| Crystal | Space group | Theory | Remark | Calculated band gap [eV] | lab value |
|---|---|---|---|---|---|
| UPdSb$_{2}$ | P4/nmm, tetragonal | HSE06 | - | 0.00 | - |
| Ag$_{3}$InGa$_{2}$Se$_{6}$ | I-4, tetragonal | HSE06 | - | 1.26 | - |
| C17H8Br2F4O2 | P-1 | HSE06 | - | 2.48 | - |
| K2AsOF5 | I4mm | HSE06 | - | 5.58 | - |
| Co$_{14}$NiPd | Amm2, orthorhombic | r²SCAN | - | 0.00 | - |
| UO$_{2}$ | Fm-3m, cubic | HSE06 | - | 2.47 | band gap 2.3 eV |
| Y$_{7}$ScO$_{12}$ | C2/c, monoclinic | HSE06 | - | 5.54 | - |
| Ba$_{2}$Ag$_{4}$InGe$_{3}$ | P-4m2, tetragonal | r²SCAN | - | 0.00 | - |
| Na3Sb3O6(AsO4)2 | P21/c | r²SCAN | - | 2.58 | - |
| Ni$_{2}$ScSbO$_{6}$ | R3, rhombohedral | HSE06 | - | 4.46 | - |
| PdAsS | P2$_{1}$3, cubic | HSE06 | - | 0.00 | - |
| Rh$_{3}$Te$_{2}$ | Ibam, orthorhombic | HSE06 | - | 0.00 | - |
| SrNiF$_{6}$ | R-3, rhombohedral | HSE06 | - | 4.48 | - |
| BaInSn$_{6}$ | Amm2, orthorhombic | r²SCAN | - | 0.00 | - |
| TiWRe | Cmcm, orthorhombic | r²SCAN | - | 0.00 | - |
| Lu2Ir3Si5 | Ibam | r²SCAN | - | 0.00 | - |
| BaAs | P-62m, hexagonal | HSE06 | - | 0.96 | - |
| Ba$_{5}$Bi$_{2}$ | C2/c, monoclinic | HSE06 | - | 0.15 | - |
| Li$_{4}$ZnBr$_{6}$ | Cc, monoclinic | r2SCAN+rVV10 | - | 4.74 | - |
| Pr(OH)2Cl | P21/m | HSE06 | 4f levels left out | 6.45 | - |
| TeS$_{2}$ | C2, monoclinic | HSE06 | - | 1.86 | - |
| Cu$_{6}$GeMoS$_{8}$ | F-43m, cubic | HSE06 | - | 0.63 | - |
| Ni6SnS2 | I4mm | HSE06 | - | 0.00 | - |
| Cs$_{4}$NiP$_{2}$S$_{8}$ | P-1, triclinic | HSE06 | - | 3.11 | - |
| LaZr8 | I4/mmm | r²SCAN | - | 0.00 | - |
| NaMn$_{2}$Mo$_{2}$O$_{10}$H$_{3}$ | C2/m, monoclinic | HSE06 | - | 3.49 | - |
| PuSnCl$_{5}$ | P2$_{1}$/m, monoclinic | HSE06 | - | 3.21 | - |
| Ba3Au3P2 | Cmcm | HSE06 | - | 0.00 | - |
| PdGa$_{3}$Sn | P2$_{1}$/m, monoclinic | r²SCAN | - | 0.00 | - |
| Fe(H$_{2}$PO$_{2}$)$_{3}$ | R-3, rhombohedral | HSE06 | - | 4.10 | - |
| Ca$_{2}$AgAu$_{3}$Al$_{4}$ | P-4m2, tetragonal | r²SCAN | - | 0.00 | - |
| β-RbSiH$_{3}$ | - | r²SCAN | - | 2.29 | - |